Calculated properties

the reaction Mo(N(CH3)2)* + H* → Mo* + HN(CH3)2* on Mo(321) was studied in optB88-vdW//rev-vdW-DF2 (remark: this method puts whole depositions too far uphill), where its reaction energy relative to isolated adsorbed species, without coadsorbate interactions equals 0.83 eV.